DFT results

Compound	Space group	System	Theory	Remark	Result
theta-alumina	C2/m	Mg(Al)-H(i) complex, charge -1, spin 1/2, on the Al site with 6 O at a mean 1.93 Å, about C1 symmetry, nucleus: O with 3 Al at 1.78 to 1.87 Å, 2.25 Å from the atom with the most spin	DFT-HSE06	this charge is never the stable one	¹⁷O isotropic hyperfine coupling constant -41.5 MHz; axial component of the ¹⁷O hyperfine tensor, (A∥ − A_iso)/2 -6.63 MHz; ¹⁷O quadrupole coupling constant 3.00 MHz; asymmetry parameter η 0.13; spin-up minus spin-down electron count in the atom's Voronoi cell 0.038 electrons; atomic s spin population ρs (PAW sphere) 0.005 electrons
monoclinic zirconia	-	Os(Zr) defect, charge -3, spin 1/2, about C1 symmetry, nucleus: O with 1 Os at 2.08 Å and 3 Zr at 2.11 to 2.23 Å, 2.08 Å from the atom with the most spin	PBEsol on HSE06 geometries	this charge is never the stable one	¹⁷O isotropic hyperfine coupling constant -0.23 MHz; axial component of the ¹⁷O hyperfine tensor, (A∥ − A_iso)/2 -3.20 MHz; ¹⁷O quadrupole coupling constant -3.23 MHz; spin-up minus spin-down electron count in the atom's Voronoi cell 0.018 electrons
m-hafnium oxide	-	Nb(Hf)-Sc(Hf) complex, charge -1, spin 1/2, about C1 symmetry, nucleus: O with 1 Nb at 2.04 Å and 2 Hf at 2.04 to 2.14 Å, 2.04 Å from the atom with the most spin	r2SCAN on HSE06 geometries	in a test radical the isotropic part was over 25% off the all-electron value	¹⁷O isotropic hyperfine coupling constant -0.53 MHz; axial component of the ¹⁷O hyperfine tensor, (A∥ − A_iso)/2 -3.50 MHz
ordered Hf0.5Zr0.5O2	Pc	La(Hf)-W(Hf) complex, polar orthorhombic phase, Hf and Zr in alternate (001) planes, charge -1, spin 1, about C1 symmetry, nucleus: O with 1 W at 2.07 Å, 1 Hf at 2.14 Å and 1 Zr at 2.15 Å, 2.07 Å from the atom with the most spin	PBEsol on HSE06 geometries	-	¹⁷O isotropic hyperfine coupling constant 2.39 MHz; axial component of the ¹⁷O hyperfine tensor, (A∥ − A_iso)/2 1.83 MHz; spin-up minus spin-down electron count in the atom's Voronoi cell 0.070 electrons
alpha-quartz silica	P3_221	Zr(Si)-Cu(i) complex, charge +2, spin 1/2, about C1 symmetry, nucleus: O with 2 Si at 1.62 to 1.65 Å, 2.62 Å from the atom with the most spin	PBEsol on HSE06 geometries	-	¹⁷O isotropic hyperfine coupling constant -11.9 MHz; axial component of the ¹⁷O hyperfine tensor, (A∥ − A_iso)/2 -4.03 MHz; ¹⁷O quadrupole coupling constant -4.63 MHz; spin-up minus spin-down electron count in the atom's Voronoi cell 0.023 electrons